Computed values

Calculations on the 24 In atoms in amorphous InGaZnO4 (cooled at 3 K/ps) (defect-free, quenched sample 8) with r²SCAN (remark: not checked against measurements; a learned potential made the glass) yield a SD over atoms of the In 1s chemical shift (initial state) of 0.23 eV, a lowest initial-state In 1s core-level shift (CLS) with respect to the mean binding energy of -0.53 eV and a highest In 1s binding energy shift from the atoms' average in the initial-state approximation of 0.42 eV.
Calculations on the 30 In atoms in amorphous In-Ga-Zn-O (In:Ga:Zn = 5:1:6) (defect-free, quenched sample 2) with r²SCAN (remark: not checked against measurements; a learned potential made the glass) yield a SD over atoms of the In 1s chemical shift (initial state) of 0.32 eV, a lowest initial-state In 1s core-level shift (CLS) with respect to the mean binding energy of -0.62 eV and a highest In 1s binding energy shift from the atoms' average in the initial-state approximation of 0.90 eV.